DFT results

| Formula | Space group | System | Theory | Remark | Result | lab value |
|---|---|---|---|---|---|---|
| InAl3Sb3As | R3m, rhombohedral | - | DFT-HSE06 | - | calculated minimum direct band gap 0.441 eV; orientationally averaged effective hole mass (harmonic average) 0.174 m_0 | - |
| BaHBrCl | Pm, monoclinic | - | SevenNet-l3i5 (machine-learned potential) | - | lowest optical-branch frequency at the BZ center (negative for an imaginary mode) 37.44 cm-1 | - |
| rock salt silver iodide | - | - | DFT-HSE06 | - | calculated energy band gap 1.83 eV | AgI (phase not stated): band gap = 2.8 eV (direct) |
| chalcopyrite magnesium silicon arsenide | - | - | DFT-r2SCAN | - | lowest optical-branch frequency at the BZ center (negative for an imaginary mode) 85.86 cm-1; orientationally averaged electronic relative permittivity ε_r,∞ 8.695; directionally averaged long-wavelength refractive index 2.949 | - |
| Mg2YZn3 | P4/mmm, tetragonal | - | PET-MAD-S 1.6 (machine-learned potential) | without LO-TO splitting | highest optical phonon frequency at Γ 255 cm-1 | - |
| Ta2Al3In | Fmmm, orthorhombic | - | PET-MAD-S 1.6 (machine-learned potential) | - | Hill shear modulus 41.61 GPa; VRH-averaged elastic modulus E 107.9 GPa; VRH Poisson's ratio 0.297; longitudinal sound velocity v_l (polycrystalline) 4.497 km s⁻¹; polycrystalline transverse sound velocity 2.417 km s⁻¹; θ_D from the mean sound velocity 288.2 K | - |
| Mo4AlC2As | P-6m2, hexagonal | fixed Nb4AlC2As cell | DFT-HSE06 | - | calculated energy band gap 0.00 eV | - |
| SrCuGaN | P4/nmm | - | PET-MAD-S 1.6 (machine-learned potential) | - | heat of formation -0.54 eV per atom | - |
| Pb5SnS4Se2 | P-3m1, trigonal | biaxially strained by +2.4% in the (11-20) plane | DFT-r2SCAN | - | unit-cell parameter a 4.313 Å; length of lattice vector c 21.35 Å; calculated density 7.109 g/cm3; mean distance to the closest neighbouring atom 3.003 Å; min. Se–1NN distance 3.080 Å; longest Se bond length in the first coordination shell 3.131 Å | - |
| Ga8NP7 | P-4m2 | - | DFT-r2SCAN | without LO-TO splitting | highest optical phonon frequency at Γ 503 cm-1 | - |
| Sr2NiCu | Amm2, orthorhombic | - | MACE-MPA-0 (machine-learned potential) | - | Hill shear modulus 16.95 GPa; VRH-averaged elastic modulus E 42.01 GPa; VRH Poisson's ratio 0.239; longitudinal sound velocity v_l (polycrystalline) 3.326 km s⁻¹; polycrystalline transverse sound velocity 1.947 km s⁻¹; θ_D from the mean sound velocity 212.6 K | - |
| PbSiGe6 | I-4 | +3% biaxial strain in the (001) plane, other dimensions held | r²SCAN+SOC | - | near-Fermi-level density of states (DOS, window half-width ≈ 0.2 eV) 0.026 states/eV per atom; E_strain 19.05 meV per atom; average in-plane normal stress (+ tensile, − compressive) 3.899 GPa | - |